Computed values

SiO$_2$ (amorphous), reaction Si-O + H2 → Si-H + H-O of one molecule with one Si-O bond, for one 1.65 Å Si–O bond chosen for its low-energy transition state, attacked Si coordinated by 4 O, leaving O by 2 Si, Si–O–Si angle 157°; PBE0-D3(BJ) on r2SCAN+rVV10 geometries (remark: barely checked against measurements; a learned potential made the glass; probably about 0.2 eV too low, to judge by coupled cluster on molecules); TS energy (relative to the isolated molecule and bare glass): 1.93 eV; activation energy E$_a$ from the lowest-energy pre-reaction state at the bond: 1.87 eV
bare Ru(0001), reaction [C6H17NSi2]H* + Hf(NMe2)4 → [C6H17NSi2]Hf(NMe2)3* + HNMe2 (Hf(NMe2)4 = tetrakis(dimethylamido)hafnium) at a full inhibitor layer of hexamethyldisilazane (bound by SiMe3(NHSiMe3) → Si2C6H18N* + ½ H2; 1.9 per nm²), 1.57 nm² cell; optB88-vdW//r2SCAN+rVV10 (remark: not checked against measurements; other bonds change too); energy of the transition state with respect to the separated reactants: -0.24 eV; energy barrier with respect to the adsorbed state: 0.59 eV; ΔE$_r$ for forming the adsorbed products from the non-interacting reactants: -1.10 eV; reaction energy to the fully separated products, referenced to the separated reactants: -0.31 eV
a-HfO$_2$ (6.7 OH/nm²), reaction O-[C5H13O2Si]* + Hf(OtBu)4 → O-Hf(OtBu)3* + [C5H13O2Si]OtBu* (Hf(OtBu)4 = tetrakis(tert-butoxo)hafnium) at a full inhibitor layer of trimethoxy(propyl)silane (bound by Si(nPr)(OMe)3 + H* → SiC5H13O2* + CH4O; 2.5 per nm²), less one molecule per cell,, 1.19 nm² supercell; HSE06-D3(BJ)//r2SCAN+rVV10 (remark: not checked against measurements; an unconfirmed saddle; one patch of a glass that a learned potential made); energy of the transition state with respect to the separated reactants: 0.80 eV
pristine TiN(100), reaction [C2H6N]* + Mo(C6H6)2 → [C2H6N]Mo(C6H6)* + C6H6 at a full inhibitor layer of bis(dimethylamino)dimethylsilane (bound by SiMe2(NMe2)2 → SiC4H12N* + C2H6N*; 1.1 per nm²), 1.78 nm² supercell; optB88-vdW//r2SCAN+rVV10 (remark: not checked against measurements; a structure isn't fully relaxed; from a constrained structure, not a true saddle; the true top may be higher); energy of the transition state with respect to the separated reactants: 1.25 eV
clean W(110), reaction Mo(CO)6 → Mo(CO)5* + CO* at a full inhibitor layer of 3-hexyne (bound by hexyne → C6H9* + ½ H2; 3.4 per nm²), 1.48 nm² supercell; r2SCAN+rVV10 (remark: not checked against measurements; a structure isn't fully relaxed; from a constrained structure, not a true saddle); energy of the transition state with respect to the separated reactants: 1.54 eV; energy barrier with respect to the adsorbed state: 2.02 eV; increase in TS energy caused by the inhibitor, relative to the uninhibited surface, each at its best site: 7.14 eV
clean Mo(110), reaction MoCl5 → MoCl4* + Cl* at a full inhibitor layer of pinacolborane (bound by HBpin → BC6H12O2* + ½ H2; 2.6 per nm²), 1.54 nm² supercell; optB88-vdW//r2SCAN+rVV10 (remark: not checked against measurements; an unconfirmed saddle); energy of the transition state with respect to the separated reactants: -0.34 eV
a-Al$_2$O$_3$ (7.2 OH/nm²), reaction OH* + benzotriazole → C6H4N3* + H2O, 1.11 nm² supercell; r2SCAN+rVV10 (remark: this method missed its lab check on barriers; a higher saddle may lie on the way; one patch of a glass that a learned potential made; other bonds change too; the slab has a lower form); energy of the transition state with respect to the separated reactants: -1.02 eV
amorphous Si3N4 with 4.3 NH2 and 4.3 NH per nm², reaction N-H* + HfCl4 → N-HfCl3* + HCl at a full inhibitor layer of 1,2-ethanedithiol (bound by ethanedithiol + NH2* → C2H5S2* + NH3; 3.4 per nm²), less one molecule per cell,, 1.16 nm² cell; rev-vdW-DF2//r2SCAN+rVV10 (remark: not checked against measurements; a lower path may exist; an unconfirmed saddle; its edge-sharing tetrahedra may be unusually reactive; one patch of a glass that a learned potential made; the reference layer relaxed to a lower form; the slab has a lower form); energy of the transition state with respect to the separated reactants: 0.49 eV; energy barrier with respect to the adsorbed state: 1.51 eV; increase in TS energy caused by the inhibitor, relative to the uninhibited surface, each at its best site: 1.55 eV